Computed values

Calculations on an ordered monolayer of the phosphonic acid C10H6F17O3P (R-PO(OH)2 → RPO3H* + ½ H2, R = 1H,1H,2H,2H-perfluorodecyl) on bare NiAl(110) (2.47 molecules per nm², 2 per cell) with r2SCAN+rVV10 on rev-vdW-DF2 geometries (remark: this kind of calculation missed its lab check; such changes were mostly too negative) yield a work function change upon coating of -0.34 eV. Calculations on an ordered monolayer of the phosphonic acid C6H2F5O3P (R-PO(OH)2 → RPO3H* + ½ H2, R = pentafluorophenyl) on bare Ag(111) substrate (areal density 3.97 nm⁻², 2-molecule supercell) with optB88-vdW on rev-vdW-DF2 geometries (remark: this kind of calculation missed its lab check; such changes were mostly too negative; noisy by about 0.05 eV) yield a work function change upon coating of 0.89 eV. Calculations on an ordered monolayer of the sulfonic acid C12H26O3S (R-SO3H → RSO3* + H*, R = dodecyl, H* on a surface anion) on bare La2O3(0001) in its hexagonal polymorph (areal density 4.99 nm⁻², 2-molecule supercell) with rev-vdW-DF2 (remark: this kind of calculation missed its lab check; such changes were mostly too negative; includes a rearrangement of the surface) yield a coating-induced vacuum level shift without band bending of -1.27 eV. Calculations on an ordered monolayer of the phosphonic acid C18H39O3P (R-PO(OH)2 → RPO3H* + ½ H2, R = octadecyl) on bare Ir(111) substrate (areal density 5.24 nm⁻², 1-molecule supercell) with rev-vdW-DF2 (remark: this kind of calculation missed its lab check; such changes were mostly too negative) yield a work function change upon coating of -2.73 eV. With BEEF-vdW on rev-vdW-DF2 geometries, we obtain for an ordered monolayer of the phosphonic acid C6H2F5O3P (R-PO(OH)2 → RPO3H* + ½ H2, R = pentafluorophenyl) on bare Ta(110) substrate (areal density 3.72 nm⁻², 2-molecule supercell) (remark: this kind of calculation missed its lab check; such changes were mostly too negative) a work function change upon coating of -0.88 eV. Calculations on an ordered monolayer of the alkyne C12H5F17 (R-C≡CH → RCC* + ½ H2, R = 1H,1H,2H,2H-perfluorodecyl) on bare Rh(111) substrate (areal density 3.22 nm⁻², 2-molecule supercell) with optB88-vdW on rev-vdW-DF2 geometries (remark: this kind of calculation missed its lab check; such changes were mostly too negative; noisy by about 0.05 eV) yield a work function change upon coating of 0.09 eV. Calculations on an ordered monolayer of the phosphonic acid C6H2F5O3P (R-PO(OH)2 → RPO3H* + ½ H2, R = pentafluorophenyl) on bare Au(111) substrate (areal density 3.43 nm⁻², 2-molecule supercell) with optB88-vdW on rev-vdW-DF2 geometries (remark: this kind of calculation missed its lab check; such changes were mostly too negative; noisy by about 0.05 eV; without the herringbone reconstruction) yield a work function change upon coating of 0.74 eV. With BEEF-vdW on rev-vdW-DF2 geometries, we obtain for an ordered monolayer of the carboxylic acid C13H26O2 (R-COOH → RCOO* + ½ H2, R = dodecyl) on bare Pt(111) substrate (areal density 5 nm⁻², 1-molecule supercell) (remark: this kind of calculation missed its lab check; such changes were mostly too negative) a work function change upon coating of -1.99 eV. Calculations on an ordered monolayer of the thiol C10H5F17S (R-SH → RS* + ½ H2, R = 1H,1H,2H,2H-perfluorodecyl) on bare Cu(110) substrate (areal density 3.72 nm⁻², 2-molecule supercell) with BEEF-vdW on rev-vdW-DF2 geometries (remark: this kind of calculation missed its lab check; without the metal adatoms that real thiolates bind; such changes were mostly too negative; a thicker slab binds a little more weakly) yield a work function change upon coating of 0.95 eV. Calculations on an ordered monolayer of the alkyne C12H5F17 (R-C≡CH → RCC* + ½ H2, R = 1H,1H,2H,2H-perfluorodecyl) on clean RuAl(110) (areal density 2.28 nm⁻², 2-molecule supercell) with rev-vdW-DF2 (remark: this kind of calculation missed its lab check; r2SCAN+rVV10's magnetism here may be an artefact; such changes were mostly too negative) yield a work function change upon coating of -0.04 eV. Calculations on an ordered monolayer of the carboxylic acid C7HF5O2 (R-COOH → RCOO* + ½ H2, R = pentafluorophenyl) on bare Al(111) substrate (areal density 4.15 nm⁻², 2-molecule supercell) with BEEF-vdW on rev-vdW-DF2 geometries (remark: this kind of calculation missed its lab check; such changes were mostly too negative; a thicker slab binds a little more weakly) yield a work function change upon coating of 0.33 eV. With rev-vdW-DF2, we obtain for an ordered monolayer of the thiol C18H38S (R-SH → RS* + ½ H2, R = octadecyl) on bare Nb(110) substrate (areal density 3.72 nm⁻², 2-molecule supercell) (remark: this kind of calculation missed its lab check; such changes were mostly too negative) a work function change upon coating of -1.89 eV. With optB88-vdW on rev-vdW-DF2 geometries, we obtain for an ordered monolayer of the thiol C8H18S (R-SH → RS* + H*, R = octyl, H* on a surface anion) on bare tetragonal SrTiO3(001), SrO-ended (areal density 3.3 nm⁻², 1-molecule supercell) (remark: this kind of calculation missed its lab check; such changes were mostly too negative) a coating-induced vacuum level shift without band bending of 2.45 eV.